Computed values

| Compound | Symmetry | Theory | Elongation of the equilibrium shape | Flatness of the equilibrium shape | Mean surface energy of the equilibrium shape [J/m²] | Formation energy of a 5 nm particle [eV per atom] | Sphericity of the equilibrium shape |
|---|---|---|---|---|---|---|---|
| Sc3Sb2Se | Immm, orthorhombic | r2SCAN+rVV10 | 1.01 | 1.006 | 0.69 | -1.216 | 0.81 |